Calculated properties

amorphous indium gallium zinc oxide with an atomic ratio of In:Ga:Zn = 1:4:1, 102 O atoms, defect-free, quenched sample 5 by r2SCAN (remark: not checked against measurements; a learned potential made the glass) -> mean initial-state O 1s binding-energy shift (of the 24 bonded to 1 In and 2 Ga, relative to the mean of all) 0.02 eV, mean initial-state O 1s binding-energy shift (of the 7 bonded to 1 In, 2 Ga and 1 Zn, relative to the mean of all) 0.28 eV, mean initial-state O 1s binding-energy shift (of the 5 bonded to 1 In and 3 Ga, relative to the mean of all) -0.10 eV, mean initial-state O 1s binding-energy shift (of the 11 bonded to 1 In, 1 Ga and 1 Zn, relative to the mean of all) -0.37 eV
amorphous In-Zn-O with In:Zn = 2:1, 9 non-hydroxyl O atoms (those within 4 Å of the defect) at interstitial H (charge -1; as a hydroxyl; nearest metals Zn at 2.3 Å, Zn at 2.4 Å, Zn at 2.7 Å, In at 2.7 Å and In at 3.0 Å) by r2SCAN (remark: not checked against measurements; a learned potential made the glass; it may ionize in a larger cell; metals trap two of the electrons, and in HSE06 such forms are almost never as stable as charge +1; without the cell's charged background, about 0.2 eV higher per unit of positive charge) -> mean initial-state O 1s binding-energy shift (relative to the same atoms without the defect) 0.15 eV
amorphous Ga-Zn-O with Ga:Zn = 5:1, 15 non-hydroxyl O atoms (those within 4 Å of the defect) at interstitial H (charge -1; as a hydroxyl; nearest metals Zn at 2.3 Å, Ga at 2.3 Å, Ga at 2.4 Å, Ga at 2.7 Å and Ga at 3.0 Å) by r2SCAN (remark: not checked against measurements; a learned potential made the glass; metals trap two of the electrons; includes a lasting rearrangement of the glass; without the cell's charged background, about 0.2 eV higher per unit of positive charge) -> mean initial-state O 1s binding-energy shift (relative to the same atoms without the defect) -0.04 eV
amorphous In-Ga oxide (In:Ga = 3:1), 11 O atoms (those within 4 Å of the defect) at an O vacancy (charge +2; the missing O was bonded to 3 In; nearest metals In at 2.5 Å, In at 2.6 Å, In at 2.9 Å, Ga at 3.1 Å and In at 3.2 Å) by r2SCAN (remark: not checked against measurements; a learned potential made the glass; includes a lasting rearrangement of the glass; without the cell's charged background, about 0.2 eV higher per unit of positive charge) -> mean initial-state O 1s binding-energy shift (relative to the same atoms without the defect) 0.17 eV
amorphous In-Zn-O with In:Zn = 1:1, 10 non-hydroxyl O atoms (those within 4 Å of the defect) at interstitial H (charge -1; as a hydroxyl; nearest metals Zn at 2.5 Å, Zn at 2.7 Å, In at 2.8 Å, In at 2.8 Å and In at 3.0 Å) by r2SCAN (remark: not checked against measurements; a learned potential made the glass; it may ionize in a larger cell; metals trap two of the electrons, and in HSE06 such forms are almost never as stable as charge +1; without the cell's charged background, about 0.2 eV higher per unit of positive charge) -> mean initial-state O 1s binding-energy shift (relative to the same atoms without the defect) -0.10 eV
amorphous Ga-Zn-O with Ga:Zn = 2:1, 12 O atoms (those within 4 Å of the defect) at an O vacancy (charge 0; the missing O was bonded to 2 Ga and 1 Zn; nearest metals Ga at 1.5 Å, Ga at 1.7 Å, Zn at 2.6 Å, Zn at 3.2 Å and Ga at 3.6 Å) by r2SCAN (remark: not checked against measurements; a learned potential made the glass) -> mean initial-state O 1s binding-energy shift (relative to the same atoms without the defect) 0.01 eV
amorphous In-Zn-O with In:Zn = 5:1, 12 non-hydroxyl O atoms (those within 4 Å of the defect) at interstitial H (charge -1; as a hydroxyl; nearest metals Zn at 2.4 Å, In at 2.6 Å, In at 2.9 Å, In at 3.0 Å and In at 3.0 Å) by r2SCAN (remark: not checked against measurements; a learned potential made the glass; the structure isn't a minimum in HSE06; it may ionize in a larger cell; metals trap two of the electrons, and in HSE06 such forms are almost never as stable as charge +1; includes a lasting rearrangement of the glass; without the cell's charged background, about 0.2 eV higher per unit of positive charge) -> mean initial-state O 1s binding-energy shift (relative to the same atoms without the defect) -0.11 eV
a-InGaZnO4 model prepared by cooling at 3 K/ps, 12 O atoms (those within 4 Å of the defect) at an O vacancy (charge +2; the missing O was bonded to 1 Ga and 2 Zn; nearest metals Zn at 2.1 Å, Ga at 2.1 Å, Zn at 2.9 Å, In at 2.9 Å and Ga at 3.1 Å) by r2SCAN (remark: not checked against measurements; a learned potential made the glass; includes a lasting rearrangement of the glass; without the cell's charged background, about 0.2 eV higher per unit of positive charge) -> mean initial-state O 1s binding-energy shift (relative to the same atoms without the defect) -0.01 eV